DFT results

DFT-PBEsol gives orthorhombic BaSrSnTiO₆ [Pmmm] (+1% uniaxial strain along [001]) a hole conductivity effective mass (directional harmonic mean) of 1.070 m0, an E_strain of 0.964 meV atom⁻¹ and an applied uniaxial stress (σ > 0 for tension) of 2.570 GPa.
PBEsol+D3(BJ) gives α-cristobalite SiO2 [P41212] (+2.4% uniaxial strain along [100]) a hole conductivity effective mass (directional harmonic mean) of 1.682 m0.
DFT-PBE gives Zr3Sn3N8 [R3] (remark: doubtful) a hole conductivity effective mass (directional harmonic mean) of 2.709 m0.
DFT-PBE gives monoclinic ordered Sn₀.₂₅Si₀.₇₅O₂ [C2] (+2% biaxial strain in the (001) plane) a hole conductivity effective mass (directional harmonic mean) of 2.721 m0, an E_strain of 0.558 meV atom⁻¹ and a mean in-plane stress σ_∥ (positive = tensile) of 0.576 GPa.
r²SCAN+D3(BJ) gives monoclinic AlSe (aluminum monoselenide) [C2/m] a hole conductivity effective mass (directional harmonic mean) of 0.464 m0.
DFT-PBEsol gives monoclinic Ga₄Al₂P₅As [Cm] (-1% biaxial strain in the (001) plane) a hole conductivity effective mass (directional harmonic mean) of 0.303 m0, an E_strain of 2.127 meV atom⁻¹ and a mean in-plane stress σ_∥ (positive = tensile) of -1.584 GPa.
DFT-PBEsol gives rhombohedral InGaScAlO₆ [R3] (remark: doubtful) a hole conductivity effective mass (directional harmonic mean) of 2.977 m0.
TPSS gives NaTaN2 [R-3m] (remark: doubtful) a hole conductivity effective mass (directional harmonic mean) of 0.319 m0.
r²SCAN+rVV10 predicts that monoclinic ordered W₀.₅Mo₀.₅S₁.₅Se₀.₅ [Cm] (+1.5% biaxial strain in the (100) plane) has a hole conductivity effective mass (directional harmonic mean) of 0.691 m0.
revPBE predicts that tetragonal ScGaAlN₃ [I4mm] has a hole conductivity effective mass (directional harmonic mean) of 0.333 m0.
DFT-PBEsol predicts that trigonal ordered Mg₀.₂₅Zn₀.₇₅S₀.₇₅Te₀.₂₅ [P3m1] has a hole conductivity effective mass (directional harmonic mean) of 0.271 m0, a Hill shear modulus of 25.74 GPa, an E_VRH of 67.95 GPa, an elastic stiffness constant C11 of 99.82 GPa and an elastic stiffness constant C12 of 47.56 GPa.
DFT-PBEsol predicts that tetragonal PbTiO3 [P4mm] (at 16 GPa) (remark: doubtful) has a hole conductivity effective mass (directional harmonic mean) of 0.387 m0.
DFT (LDA) predicts that cubic double perovskite MgSr₂TeO₆ (remark: doubtful) has a hole conductivity effective mass (directional harmonic mean) of 1.089 m0.
mBJ gives monoclinic Hf₂ZrGeO₈ [Cm] (on the lattice of Hf2TiGeO8) (remark: doubtful) a hole conductivity effective mass (directional harmonic mean) of 6.893 m0.
DFT-PBEsol predicts that monoclinic LiYO₂ [P2₁/c] (-3.6% uniaxial strain along [010]) has a hole conductivity effective mass (directional harmonic mean) of 1.525 m0, an E_strain of 7.066 meV atom⁻¹ and an applied uniaxial stress (σ > 0 for tension) of -4.769 GPa.
GLLB-SC gives trigonal ScGe₂SbTe₅ [P3m1] a hole conductivity effective mass (directional harmonic mean) of 0.149 m0.
DFT-PBEsol gives tetragonal Ga₂S₂Te [I4₁md] (+2.4% biaxial strain in the (001) plane) (remark: doubtful) a hole conductivity effective mass (directional harmonic mean) of 1.929 m0.
PBE+D3(BJ) gives BaSnF4 [P4/nmm] (-0.8% biaxial strain in the (001) plane) (remark: doubtful) a hole conductivity effective mass (directional harmonic mean) of 2.124 m0.
r²SCAN+rVV10 gives β-tin monosulfide a hole conductivity effective mass (directional harmonic mean) of 0.114 m0. Measurements on SnS (orthorhombic, Pnma) find a hole mass of 0.95 m_e (density-of-states).
GLLB-SC predicts that orthorhombic PbSnSSe [Amm2] (-3% uniaxial strain along [100], other dimensions held) (remark: doubtful) has a hole conductivity effective mass (directional harmonic mean) of 0.170 m0.
DFT (LDA) predicts that orthorhombic YInAl₂N₄ [Pmm2] has a hole conductivity effective mass (directional harmonic mean) of 0.373 m0.
RPBE predicts that rhombohedral KPd₂O₃ [R3̄m] (remark: doubtful) has a hole conductivity effective mass (directional harmonic mean) of 1.103 m0.
DFT-PBEsol gives trigonal ordered Mg₀.₅Zn₀.₅S₀.₇₅Se₀.₂₅ [P3m1] a hole conductivity effective mass (directional harmonic mean) of 0.411 m0, a Hill shear modulus of 23.12 GPa, an E_VRH of 61.86 GPa, an elastic stiffness constant C11 of 97.89 GPa and an elastic stiffness constant C12 of 51.03 GPa.
DFT-PBEsol predicts that orthorhombic Ta₂O₅ (tantalum pentoxide) [Cmmm] (-0.8% biaxial strain in the (001) plane) has a hole conductivity effective mass (directional harmonic mean) of 2.005 m0.